DFT results

crystal	space group	case	functional	remark	result
HfZrO4	Pc	(010) surface, 10.1 Å film	HSE06@PBE	-	theoretical minimum direct band gap 5.322 eV
Hf₂ZrTi₂N₅	I4/mmm	(1 1 0) surface plane, 8.8 Å thick layer	PET-MAD-S 1.6 (machine-learned potential)	-	surface energy γ 1.4 J/m²
YScN₂	P4/mmm	(1 1 0) surface plane, 11.7 Å thick layer	PET-MAD-S 1.6 (machine-learned potential)	-	surface energy γ 1.1 J/m²
MoNiSi	F-43m	(1 1 0) surface plane, 4.0 Å thick layer	DFT (PBE)	-	work function 4.6 eV
SrCuOS	Pm	substitutional Se impurity at the S site (next to 1 Cu), on 1 of 8 sublattice sites	DFT-LDA	doubtful	N(E) within ~0.4 eV of EF 0.328 states/eV per atom
Ag₇Cu₆Al	Pm	neutral Cu vacancy (site 6 of 6), 28-site supercell, all Δμ = 0 relative to the elemental phases	DFT (PBEsol)	-	E_f 0.8 eV
Si₆C₅Ge	Pmm2	-	MACE-MPA-0 (machine-learned potential)	-	volume 12 A^3/atom
Ga₃AlN₃P	P3m1	substitutional Si impurity at the Ga site (site 1 of 3), doped with 8.33% silicon	PBE+D3(BJ)	-	N(E) within ~0.4 eV of EF 0.098 states/eV per atom
InBP₂	R3m	(11-20) surface plane, 5.4 Å thick layer	DFT (PBEsol)	-	ionization potential (IP) 4.3 eV
cubic elpasolite Rb₂KCrF₆	-	(1 1 0) surface plane, 9.5 Å thick layer	PW91	doubtful: it includes the strain energy of another functional's geometry	surface energy γ 0.4 J/m²
ZrSSe	Imma	neutral Se vacancy, 24-site supercell, all Δμ = 0 relative to the elemental phases	MACE-MPA-0+D3(BJ) (machine-learned potential)	-	E_f 2.2 eV
ordered Mg₀.₅Zn₀.₅O	Cmmm	(0 1 0) surface plane, 7.7 Å thick layer	MACE-MPA-0 (machine-learned potential)	-	surface energy γ 2.9 J/m²
SnGe₃Si₂N₈	Pm	neutral Si self-interstitial, 28-atom supercell	DFT-LDA	-	largest host-atom relaxation distance 0.950 angstrom
orthorhombic Sr₂Si	-	(0 1 0) surface plane, 7.7 Å thick layer	DFT (PBE)	-	theoretical electronic band gap 0.0 eV
SnGe2Te3	Cm	-	DFT (PBEsol)	-	a 14.14 angstrom; b-axis lattice constant 4.247 angstrom; c-axis length 6.082 angstrom; ρ_calc 6.468 g/cm3; mean nearest-neighbour (NN) spacing 2.871 angstrom; β (conventional cell) 114.6 degrees
ThGeSe	I4/mmm	neutral Se vacancy, 30-site supercell, all Δμ = 0 relative to the elemental phases	rev-vdW-DF2	doubtful: it includes the strain energy of another functional's geometry	E_f 4.3 eV
Cs₄Os₈O₂₃N	C2	-	r2SCAN+SOC	-	N(E) within ~0.4 eV of EF 0.502 states/eV per atom
AlIn₅As₄Sb₂	C222	-	DFT (PBEsol)	-	E_f -0.2 eV per atom
In2NAs	R3m	(11-20) surface, 3.9 Å film	WC	-	ionization potential (IP) 5.1 eV
In4Te3	R-3m	neutral In vacancy (next to 6 Te), 28-atom cell	r2SCAN+D4	-	N(E) within ~0.4 eV of EF 0.394 states/eV per atom
Ti4S2Se3Te3	P3m1	Sb substituting for Te (site 3 of 3), 1 in 9	DFT-LDA	-	N(E) within ~0.4 eV of EF 0.711 states/eV per atom
TaMoN₂	P-3m1	substitutional O impurity at the N site, on 1 of 18 sublattice sites	DFT (PBEsol)	-	N(E) within ~0.4 eV of EF 0.397 states/eV per atom
CoNiGeSi	Pmm2	(1 1 0) surface plane, 6.7 Å thick layer	r2SCAN meta-GGA	-	work function 4.7 eV
MnSb	P6₃/mmc	(10-10) surface plane, 6.9 Å thick layer	MACE-MPA-0 (machine-learned potential)	-	surface energy γ 0.7 J/m²
GeSiN₂O	Cm	(0 1 0) surface plane, 7.5 Å thick layer	PET-OMat-S (machine-learned potential)	-	surface energy γ 1.8 J/m²
NiTeSe	P3m1	(11-20) surface plane, 9.2 Å thick layer	DFT-LDA	-	work function 5.0 eV
ordered In₀.₅Ga₀.₅Se	R3m	sheet, 2L	DFT-LDA	doubtful	ionization potential (IP) 5.6 eV
ordered Hf₀.₇₅Zr₀.₂₅N	Pm-3m	neutral N vacancy (next to 6 Hf), 32-atom supercell	optB88-vdW	-	N(E) within ~0.4 eV of EF 0.317 states/eV per atom
TlGa₃Al₄	R-3m	-	DFT (PBEsol)	-	ρ_calc 5.886 g/cm3; a 5.928 angstrom; c-axis length 14.50 angstrom; average distance from Ga to its 12 nearest neighbors 2.963 angstrom; average distance from Tl to its 12 nearest neighbors 2.963 angstrom
rutile SnO2	P42/mnm	(100) surface, 7.2 Å film	DFT (PBEsol)	-	mean nearest-neighbour (NN) spacing 2.031 angstrom; distance between the top and bottom atomic planes of the slab 6.892 angstrom; separation of the closest pair of atoms 2.012 angstrom
CdSiN₂	R3m	neutral Cd vacancy, 28-site supercell, all Δμ = 0 relative to the elemental phases	MACE-MPA-0 (machine-learned potential)	-	E_f 1.2 eV
K₂PdBr₄	P4/mmm	substitutional Cu impurity at the Pd site, doped with 16.7% copper	DFT (PBEsol)	-	net magnetic moment of the simulation cell (spin only) 1 μB; maximum site-projected spin moment 0.421 μB